Compound & Space group & Case & Functional & Result \\
\hline
Be2Al2Si2P5N & P1 & - & r2SCAN & lattice parameter a 6.165 Å; lattice constant b 6.166 Å; c-axis length 6.786 Å; mass per unit volume 2.571 g/cc; mean distance to the closest neighbouring atom 2.044 Å; shortest N–neighbor distance in the first coordination shell 1.862 Å \\
Ti3Mo2Pt & P4/mmm & at 4 GPa & r2SCAN & lattice parameter a 3.154 Å; c-axis length 9.253 Å; mass per unit volume 9.573 g/cc; mean distance to the closest neighbouring atom 2.698 Å; shortest Ti–neighbor distance in the first coordination shell 2.685 Å; d_max from Ti to its first coordination shell 3.154 Å \\
AgMnInTe3 & P1 & - & r2SCAN & lattice parameter a 4.540 Å; lattice constant b 6.445 Å; c-axis length 7.855 Å; mass per unit volume 5.509 g/cc; mean distance to the closest neighbouring atom 2.740 Å; shortest Ag–neighbor distance in the first coordination shell 2.776 Å \\
monoclinic HfTa2C2 & C2/m, monoclinic & - & r2SCAN & lattice parameter a 5.392 Å; lattice constant b 9.837 Å; c-axis length 3.209 Å; mass per unit volume 13.70 g/cc; mean distance to the closest neighbouring atom 2.198 Å; average distance d_avg from Ta to the 4 nearest atoms 2.176 Å \\